Calculations on the MnP-type NiSi(010) / C11b WSi2(110) junction (listed from the bottom up, matched at 5:8 surface cells, strained by up to 2.2%, each crystal's close-packed rows turned from the last one's by 2°) with r2SCAN (remark: an idealized interface) yield an interlayer spacing (between the lower NiSi and the upper WSi2) of 2.12 Å, a shortest Si-Si distance (between the lower NiSi and the upper WSi2) of 2.38 Å, a minimum distance between Si in the bottom NiSi layer and W in the top WSi₂ layer of 2.40 angstrom, a minimum distance between Ni in the bottom NiSi layer and Si in the top WSi₂ layer of 2.22 angstrom and a minimum distance between Ni in the bottom NiSi layer and W in the top WSi₂ layer of 2.61 angstrom.
Calculations on the C54 TiSi2(001) / 7 atomic planes of Ti-terminated rock-salt TiN(111) / C54 TiSi2(001) junction (lowest layer first, 2D unit cells matched 3:7:3, largest strain 3%, 18° then 18° between close-packed rows of neighboring crystals, shortest axis a, longest axis c) with r2SCAN (remark: an idealized interface) yield a d_interlayer (TiN/top TiSi₂) of 2.27 angstrom, a shortest N-Si distance across the top TiN/TiSi₂ interface of 3.31 angstrom, a shortest N-Ti distance across the top TiN/TiSi₂ interface of 3.61 angstrom, a shortest Ti-Si distance across the top TiN/TiSi₂ interface of 2.47 angstrom and a shortest Ti-Ti distance (between the TiN and the upper TiSi2) of 2.67 Å.
Calculations on the Ta-terminated rock-salt TaN(111) / MnP-type NiSi(010) junction (listed from the bottom up, matched at 10:3 surface cells, strained by up to 1.7%, each crystal's close-packed rows turned from the last one's by 7°) with r2SCAN (remark: an idealized interface; a lower structure may exist) yield an interlayer spacing (between the lower TaN and the upper NiSi) of 2.10 Å, a minimum distance between N in the bottom TaN layer and Si in the top NiSi layer of 3.44 angstrom, a minimum distance between N in the bottom TaN layer and Ni in the top NiSi layer of 3.32 angstrom, a minimum distance between Ta in the bottom TaN layer and Si in the top NiSi layer of 2.56 angstrom and a minimum distance between Ta in the bottom TaN layer and Ni in the top NiSi layer of 2.52 angstrom.
Calculations on the contact between hcp Ti(0001) (bottom) and fcc Ir(111) (top) (listed bottom to top, common cell with 13:16 surface unit cells, peak strain 1.4%, successive crystals' close-packed directions rotated 14°) with r2SCAN (remark: an idealized interface) yield an out-of-plane layer separation Δz across the Ir-on-Ti interface of 2.18 angstrom and a shortest Ti–Ir distance across the interface between the lower Ti and upper Ir slabs of 2.39 angstrom.
With r2SCAN, we obtain for the fcc Rh(111) / 1 atomic plane of bcc Ta(110) / fcc Rh(111) junction (stacking sequence from the bottom, 11:9:11 surface-cell match, coherency strain at most 0.4%, relative azimuthal rotation of close-packed rows between neighbours 5° then 5°, twin relationship between the leads) (remark: an idealized interface) a layer spacing where the lower rhodium meets the tantalum of 2.21 angstrom and a shortest Rh-Ta nearest-neighbor distance between the lower Rh slab and the Ta of 2.62 angstrom.
With r2SCAN+rVV10, we obtain for the B20 CoSi(001) / one sheet of graphene / B20 CoSi(001) junction (bottom to top, 4:15:4 surface-cell match, max strain 1.5%, close-packed rows of each layer rotated 7° then 7° from the layer below, zigzag rows for the sheet) (remark: an idealized interface; a lower structure may exist) an interlayer spacing (between the lower CoSi and the graphene) of 3.61 Å, a shortest Si-C distance (between the lower CoSi and the graphene) of 3.26 Å and a shortest Co-C distance (between the lower CoSi and the graphene) of 3.23 Å.
Calculations on the rocksalt-TiC(001)/fcc-Cu(111) interface (listed bottom to top, common cell with 3:5 surface unit cells, peak strain 1.3%, successive crystals' close-packed directions rotated 14°) with r2SCAN (remark: an idealized interface) yield an interlayer spacing (between the lower TiC and the upper Cu) of 1.96 Å, a shortest C–Cu distance across the interface between the lower TiC and upper Cu slabs of 1.94 angstrom and a shortest Ti–Cu distance across the interface between the lower TiC and upper Cu slabs of 2.74 angstrom.
With r2SCAN, we obtain for the fcc Ir(111)/ZrN(001)/fcc Ir(111) junction with 4 atomic layers of rock-salt ZrN (lowest layer named first, shared in-plane supercell holding 5:3:5 surface cells, peak strain 1.8%, angle between close-packed rows across the lower interface 14°, across the upper 14°, metal on both sides oriented alike) (remark: an idealized interface) an interlayer spacing between the ZrN and the upper Ir of 2.69 angstrom, a nearest-neighbour N–Ir spacing (minimum) between the ZrN and the overlying Ir of 3.20 angstrom and a nearest-neighbour Zr–Ir spacing (minimum) between the ZrN and the overlying Ir of 2.69 angstrom.
Calculations on the hcp Ru(0001) / 7 atomic planes of bcc Ta(110) / hcp Ru(0001) junction (stacking sequence from the bottom, 11:9:11 surface-cell match, coherency strain at most 0.1%, relative azimuthal rotation of close-packed rows between neighbours 5° then 5°) with r2SCAN (remark: an idealized interface) yield an interlayer distance between Ta and the upper Ru of 2.28 angstrom and a minimum interatomic distance d(Ta–Ru) from the Ta to the upper Ru of 2.57 angstrom.
Calculations on the bcc W(110) / 7 atomic planes of N-terminated rock-salt TiN(111) / fcc Cu(111) junction (stacking sequence from the bottom, 10:9:12 surface-cell match, coherency strain at most 2.2%, relative azimuthal rotation of close-packed rows between neighbours 0° then 29°) with r2SCAN (remark: an idealized interface) yield an interlayer spacing between the lower W and the TiN of 1.32 angstrom, a smallest tungsten-nitrogen distance between the lower W and the TiN of 2.11 angstrom and a smallest tungsten-titanium distance between the lower W and the TiN of 2.72 angstrom.
With r2SCAN, we obtain for the Al-terminated θ-CuAl2(110) / 4 atomic planes of hcp Ru(0001) / Al-terminated θ-CuAl2(110) junction (listed from the bottom up, matched at 1:3:1 surface cells, strained by up to 3.1%, close-packed rows parallel) (remark: an idealized interface) an interlayer spacing (between the Ru and the upper CuAl2) of 1.77 Å, a min. interfacial d(Ru-Al) (Ru layer to top CuAl₂) of 2.45 angstrom and a min. interfacial d(Ru-Cu) (Ru layer to top CuAl₂) of 2.65 angstrom.
Calculations on the fcc-Ir(111)/bcc-W(110)/fcc-Ir(111) double interface enclosing 2 atomic planes of W (stacking sequence from the bottom, 15:14:15 surface-cell match, coherency strain at most 1.8%, relative azimuthal rotation of close-packed rows between neighbours 11° then 11°, twin relationship between the leads) with r2SCAN (remark: an idealized interface) yield a layer spacing where the lower iridium meets the tungsten of 2.28 angstrom and a shortest Ir-W nearest-neighbor distance between the lower Ir slab and the W of 2.49 angstrom.
With r2SCAN, we obtain for the fcc Al(111) / 7 atomic planes of N-terminated rock-salt TiN(111) / fcc Al(111) junction (listed from the bottom up, strained by up to 3.7%, close-packed rows parallel, the two leads aligned) (remark: an idealized interface) an interlayer spacing between the lower Al and the TiN of 1.05 angstrom, a smallest aluminum-nitrogen distance between the lower Al and the TiN of 1.97 angstrom and a smallest aluminum-titanium distance between the lower Al and the TiN of 2.97 angstrom.
Calculations on the rocksalt-ZrN(001)/fcc-Cu(111) interface (stacking listed from the bottom, 8:15 coincidence supercell, up to 1.3% strain, close-packed rows aligned) with r2SCAN (remark: an idealized interface) yield an interlayer spacing (between the lower ZrN and the upper Cu) of 2.66 Å, a shortest N–Cu distance across the interface between the lower ZrN and upper Cu slabs of 2.23 angstrom and a shortest Zr–Cu distance across the interface between the lower ZrN and upper Cu slabs of 2.75 angstrom.
With r2SCAN, we obtain for the bcc Mo(110) / 7 atomic planes of Ti-terminated rock-salt TiN(111) / bcc Mo(110) junction (listed from the bottom up, matched at 10:9:10 surface cells, strained by up to 0.9%, close-packed rows parallel) (remark: an idealized interface) an interlayer spacing between the lower Mo and the TiN of 2.34 angstrom, a smallest molybdenum-nitrogen distance between the lower Mo and the TiN of 3.58 angstrom and a smallest molybdenum-titanium distance between the lower Mo and the TiN of 2.72 angstrom.
With r2SCAN, we obtain for the hcp Ru(0001) / 7 atomic planes of Ta-terminated WC-type TaN(0001) / hcp Ru(0001) junction (stacking sequence from the bottom, 16:13:16 surface-cell match, coherency strain at most 1.4%, relative azimuthal rotation of close-packed rows between neighbours 14° then 14°) (remark: an idealized interface) an interlayer spacing between the TaN and the upper Ru of 2.30 angstrom, a nearest-neighbour N–Ru spacing (minimum) between the TaN and the overlying Ru of 3.75 angstrom and a nearest-neighbour Ta–Ru spacing (minimum) between the TaN and the overlying Ru of 2.50 angstrom.